Calculated properties

Formula & System & Method & Sphere-integrated magnetic moment on the S after 93.7 fs [μ_B] & Sphere-integrated magnetic moment on the S after 117.76 fs [μ_B] & Sphere-integrated magnetic moment on the S after 142.9 fs [μ_B] \\
\hline
GaAs(100)-(2×2), ending in As-S pairs & recoil ejection of S from the surface, kick along the outward normal to the S atom, which has 2 S-Ga and 1 S-As bonds to the surface and lies 0.35 Å below the highest atom, 1.28 nm² cell at 0 K, one trajectory after a recoil of 7.263 eV & r2SCAN molecular dynamics & 1.02 & 1.06 & 1.08 \\